ZnHgTe₂ in R3m, +2% biaxial strain in the (0001) plane
functional: Stillinger-Weber (force field)
remark: without LO-TO splitting
highest-frequency Γ mode without LO–TO splitting: 261 cm-1